Computed values

An interstitial hydrogen atom (Hᵢ) in Y₈Bi₇Te₉ in P4̄m2 was studied in DFT-r2SCAN, where its binding energy of a single interstitial H atom equals -0.84 eV, its volume occupied by a single inserted H atom equals 5.6 Å³ and its net cell magnetic moment change ΔM for one added H atom equals 0.00 μ_B.